| crystal | space group | method | net moment [μB/atom] |
|---|---|---|---|
| ordered Cd0.8Zn0.2S | No. 82 | r2SCAN+rVV10 | 0.00 |